First-principles data

compound	symmetry	method	result
hexagonal Co6MgP4	P-6m2, no. 187	r²SCAN+rVV10	ΔH_f -0.58 eV/atom
CrRh4	I4/m	r2SCAN	net spin moment 0.34 Bohr magnetons per atom